First-principles data

SevenNet-0 (machine-learned potential) gives MgO5Zn4 in Cm, No. 8 a GH of 38.88 GPa, a Young's modulus (Voigt–Reuss–Hill average) of 105.8 GPa, a νH of 0.360, an aggregate compressional wave velocity VP of 6.023 km s⁻¹, a polycrystalline shear wave velocity of 2.816 km s⁻¹ and a θD from elastic constants of 407.9 K.